| Compound | Symmetry | Method | Result |
|---|---|---|---|
| NiCo₂AsO₆ | R3 | r²SCAN+U | n(Ni 3d) per atom summed over filled states 8.2; barycentre of the filled part of the Ni 3d band referenced to the valence band edge Ev -2.94 eV; n(Co 3d) per atom summed over filled states 7.2; barycentre of the filled part of the Co 3d band referenced to the valence band edge Ev -2.36 eV; n(As 4s) per atom summed over filled states 0.7; barycentre of the filled part of the As 4s band referenced to the valence band edge Ev -9.91 eV |
| K₂ScSi₄O₁₀F | I4/m | r2SCAN | n(K 3p) per atom summed over filled states 6.0; barycentre of the filled part of the K 3p band referenced to the valence band edge Ev -11.11 eV; n(Sc 3d) per atom summed over filled states 1.1; barycentre of the filled part of the Sc 3d band referenced to the valence band edge Ev -3.00 eV; n(Si 3p) per atom summed over filled states 0.9; barycentre of the filled part of the Si 3p band referenced to the valence band edge Ev -4.69 eV |
| LiTlBi₂O₆ | R3 | r2SCAN | n(Bi 6p) per atom summed over filled states 1.2; barycentre of the filled part of the Bi 6p band referenced to the valence band edge Ev -4.28 eV; n(O 2p) per atom summed over filled states 5.0; barycentre of the filled part of the O 2p band referenced to the valence band edge Ev -2.75 eV |
| Ac3N2Cl3 | Cmcm | r²SCAN+rVV10 | n(Ac 6d) per atom summed over filled states 1.5; barycentre of the filled part of the Ac 6d band referenced to the valence band edge Ev -2.65 eV; n(Ac 5f) per atom summed over filled states 0.4; barycentre of the filled part of the Ac 5f band referenced to the valence band edge Ev -2.34 eV; n(N 2p) per atom summed over filled states 3.8; barycentre of the filled part of the N 2p band referenced to the valence band edge Ev -1.03 eV |
| Y₂Ir₄CuGe₃ | P4̄m2 | r2SCAN | n(Ge 4s) per atom summed over filled states 1.4; mean energy of the filled germanium 4s states measured from the Fermi level -9.84 eV; n(Ge 4p) per atom summed over filled states 2.9; mean energy of the filled germanium 4p states measured from the Fermi level -4.36 eV |
| La₆NiPt₂ | P2₁/c | r2SCAN | n(La 5d) per atom summed over filled states 2.2; mean energy of the filled lanthanum 5d states measured from the Fermi level -1.69 eV; n(La 4f) per atom summed over filled states 0.1; mean energy of the filled lanthanum 4f states measured from the Fermi level -1.88 eV; n(Ni 3d) per atom summed over filled states 8.8; mean energy of the filled nickel 3d states measured from the Fermi level -2.41 eV |
| Mg₃AgZn₂ | Cmmm | r2SCAN | n(Ag 4d) per atom summed over filled states 9.9; mean energy of the filled silver 4d states measured from the Fermi level -5.59 eV; n(Zn 3d) per atom summed over filled states 10; mean energy of the filled zinc 3d states measured from the Fermi level -7.72 eV |
| Na₂YInBr₆ | R3 | r²SCAN+rVV10 | n(Y 4d) per atom summed over filled states 1.6; n(In 5s) per atom summed over filled states 1.9; barycentre of the filled part of the In 5s band referenced to the valence band edge Ev -2.16 eV; n(In 5p) per atom summed over filled states 0.8; n(Br 4p) per atom summed over filled states 5.5; barycentre of the filled part of the Br 4p band referenced to the valence band edge Ev -2.31 eV |